DFT results

At the PBEsol level, Ba₂CuO₂F₂ in I4/mmm (under 2 GPa) shows a volume of 15.3 Å³ per atom.

At the PBEsol level, Co₈InSiAl₆ in Fmmm ((010)-layered antiferromagnetic order) (remark: doubtful) shows a degree of spin polarisation around EF of 9.02 %.

At the PET-OMat-S (machine-learned potential) level, Mg3S2Se in R3m shows a Hill-averaged shear modulus GH of 17.30 GPa, an isotropic Young's modulus in the Voigt–Reuss–Hill (VRH) scheme of 46.57 GPa, a C11 of 75.84 GPa, a C12 of 41.63 GPa, a C13 of 34.80 GPa and a C33 of 79.15 GPa.

According to HSE06, Cd2LaAuTe4 in P2/m (remark: doubtful: it includes the strain energy of another functional's geometry) has a formation energy of -0.67 eV per atom.